Computed values

With MACE-MPA-0 (machine-learned potential), we obtain for a substitutional O impurity at the N site (O$_\text{N}$) (site 5 of 5) in In$_4$Al$_2$N$_5$P in P3m1 (1 in 15) a substitution energy E$_{sub}$ of -2.48 eV.

Calculations on potassium hydrogen selenite (KHSeO$_3$) in P$\bar{1}$ with LDA yield a cell volume per atom of 12.9 Å^3/atom.

Calculations on a neutral C self-interstitial (C$_\text{i}$) in Y$_6$CSe$_5$ in C2/m (36-atom cell, from the pure elements) with r²SCAN yield a defect formation enthalpy ΔH$_f$ of -0.65 eV.

With r²SCAN, we obtain for a substitutional Ta impurity at the Nb site (Ta$_\text{Nb}$) in NbFeNi$_2$ in I4/mmm (1 in 9) a density of states within about 0.4 eV of the Fermi energy of 0.640 states/eV per atom, a degree of spin polarisation around E$_F$ of -40.99 %, a total magnetic moment per cell of 19.86 μ_B and a largest atomic spin magnetic moment of 2.526 μ_B.

Calculations on the (10-10) surface of CaY2Cu6 in P6/mmm (6.3 Å film) with HSE yield a computed energy gap of 0.00 eV.

With PET-OMat-S (machine-learned potential), we obtain for Mn$_8$FeNi$_3$As$_4$ in P$\bar{4}$3m an E$_f$ of -0.05 eV per atom.

With HSE, we obtain for Mg$_{12}$Zn$_2$AlGa in P4/mmm a computed energy gap of 0.00 eV.

With GGA-PBEsol, we obtain for a (10$\bar{1}$1)-oriented Cu$_2$Sb$_3$ surface in R$\bar{3}$c (14.0 Å film) an average nearest-neighbour interatomic distance of 2.550 Å, a film thickness (nucleus to nucleus) of 12.35 Å and a minimum interatomic distance of 2.490 Å.

Calculations on W substituting for Mo in C15 ZrMo2 in Fd-3m (25% W) with GGA-PBEsol yield a density of states within about 0.4 eV of the Fermi energy of 0.587 states/eV per atom.

With HSE, we obtain for a (111) slab of Cs$_2$MnBr$_6$ (about 12 Å thick (on the ordered crystal's own axes), with K for the outermost Cs) a computed energy gap of 1.37 eV.

With r2SCAN+SOC, we obtain for a (100)-oriented LaPd$_2$SbP surface in P4/nmm (4.5 Å film) a surface formation energy of 0.87 J/m².

Calculations on the (010) surface of V5Mn6Ge in Cmmm (6.0 Å film) with r²SCAN (remark: doubtful) yield an average nearest-neighbour interatomic distance of 2.571 Å, a film thickness (nucleus to nucleus) of 4.367 Å and a minimum interatomic distance of 2.560 Å.

Calculations on Zr3Sc3Sn2 in Fmmm with rMS-RPBEl yield a computed energy gap of 0.00 eV.

Calculations on a neutral Sn vacancy in Zr6CoSn2 in P-62m (27-atom cell) with r²SCAN yield a density of states within about 0.4 eV of the Fermi energy of 0.982 states/eV per atom.

With GGA-PBEsol, we obtain for a neutral Ca-on-As antisite (Ca$_\text{As}$) (9-fold site) in CaMn$_6$As$_4$ in P$\bar{6}$m2 (33-atom cell, from the pure elements) (remark: not the ground state) a defect formation enthalpy ΔH$_f$ of 6.04 eV.

With LDA, we obtain for a (110)-oriented TiRhCoSn surface in F$\bar{4}$3m (8.7 Å film) (remark: not the ground state) a total magnetic moment per atom of 0.00 μ_B/atom.

Calculations on a neutral Pt vacancy in VPt2S4Te2 in P-1 (36-atom cell) with r2SCAN+D3(BJ) yield a density of states within about 0.4 eV of the Fermi energy of 0.353 states/eV per atom and a largest atomic spin magnetic moment of 1.374 μ_B.

With GGA-PBEsol, we obtain for a (11$\bar{2}$0)-oriented BaSrAu$_4$ surface in P6/mmm (4.8 Å film) (remark: doubtful) a work function φ of 4.15 eV.

With r²SCAN, we obtain for a (11$\bar{2}$0) slab of FrZnBi (about 9 Å thick, with As for the outermost Bi) a conduction band minimum below the vacuum level of 2.22 eV.

With vdW-DF, we obtain for Sb substituting for Pb in inverse perovskite Ba3PbO in Pm-3m (1 in 7) (remark: doubtful: it includes the strain energy of another functional's geometry) a substitution energy E$_{sub}$ of -0.87 eV.

Calculations on a substitutional Mn impurity at the Ti site (Mn$_\text{Ti}$) in TiCuAl$_5$ in R3m (1 in 4) with HSE yield a density of states within about 0.4 eV of the Fermi energy of 0.388 states/eV per atom, a degree of spin polarisation around E$_F$ of 5.35 %, a total magnetic moment per cell of 0.182 μ_B and a largest atomic spin magnetic moment of 4.138 μ_B.

With HSE, we obtain for a neutral Hf-on-Ti antisite in Hf2Ti2VN5 in R-3m (40-atom cell, from the pure elements) (remark: doubtful: it includes the strain energy of another functional's geometry) a defect formation enthalpy ΔH$_f$ of -0.58 eV.

Calculations on a neutral H interstitial (H$_\text{i}$) in Mg$_5$Zn in P4/mmm (54-atom cell) with GGA-PBEsol yield a density of states within about 0.4 eV of the Fermi energy of 0.392 states/eV per atom.

With OFR2, we obtain for Pd$_3$Cu in P6$_3$/mmc a density of states within about 0.2 eV of the Fermi energy of 1.170 states/eV per atom.